Calculated properties

Calculations on MgSr2Zn [P4/mmm] with r2SCAN (remark: without LO-TO splitting) yield a highest Γ-point phonon frequency of 165 1/cm.

With PBEsol, we obtain for orthorhombic SiGe3 [Cmcm] (remark: without LO-TO splitting) a highest Γ-point phonon frequency of 390 1/cm.